DFT results

At the r2SCAN+rVV10 level, hexagonal BeO(10-10) grown on orthorhombic GeS(100) shows a work of separation (WoS) of 0.42 J/m2, a shortest distance across the interface of 2.85 Å and an interface dipole potential of -0.52 eV. At the r2SCAN+rVV10 level, rhombohedral SbI3(0001) grown on rhombohedral GeSb2Te4(0001) shows a work of separation (WoS) of 0.26 J/m2, a shortest distance across the interface of 4.08 Å and an interface dipole potential of -0.04 eV. At the r2SCAN+rVV10 level, tetragonal Ba2TiSi2O8(100) grown on cubic BN(111)B shows a work of separation (WoS) of 2.67 J/m2, a shortest distance across the interface of 1.38 Å and an interface dipole potential of -2.80 eV. According to r2SCAN+rVV10, W(110) deposited on α-MoB-type MoB(110) has an interfacial cleavage energy of 4.64 J/m2, a work of adhesion (lesser of the work of separation and twice the metal surface energy) of 4.64 J/m2, an equilibrium contact angle of 79 ° and an interfacial distance of 1.78 Å. According to r2SCAN+rVV10, cubic NdZn(110) grown on tetragonal HfO2(100) (remark: this method failed a lab check: work of separation) has a work of separation (WoS) of 2.38 J/m2. According to r2SCAN+rVV10, orthorhombic MoO3(100) grown on cubic GaSb(110) has a work of separation (WoS) of 0.62 J/m2, a shortest distance across the interface of 1.84 Å and an interface dipole potential of 2.84 eV. According to r2SCAN+rVV10, Cmcm ZrSi2(001) on I41/amd TiO2(112) (remark: this method failed a lab check: work of separation) has a work of separation (WoS) of 1.17 J/m2. At the r2SCAN+rVV10 level, Zn(0001) deposited on orthorhombic perovskite-type LaGaO3(120) (remark: this method failed a lab check: a work of adhesion's change between two substrates) shows an interfacial cleavage energy of 0.82 J/m2, a work of adhesion (lesser of the work of separation and twice the metal surface energy) of 0.82 J/m2 and an equilibrium contact angle of 65 °.